crystal	space group	case	method	remark	²⁷Al Fermi contact coupling A_iso [MHz]	²⁷Al dipolar hyperfine coupling b (A_∥ = a_iso + 2b) [MHz]
α-Al₂O₃	R3̄c, No. 167	Ca-Hf pair (CaAl–HfAl), charge +1, spin 1/2, about C1 symmetry, nucleus: Al with 6 O at 1.84 to 1.97 Å, 1.87 Å from the atom with the most spin	PBEsol on HSE06 geometries	the isotropic part lacks core polarization	-9.52	0.61
wurtzite AlN	-	Be-Hf pair (BeAl–HfAl), charge -1, spin 1/2, about C1 symmetry, nucleus: Al with 4 N at 1.87 to 1.90 Å, 5.36 Å from the atom with the most spin	r2SCAN on HSE06 geometries	the isotropic part lacks core polarization	21.0	0.98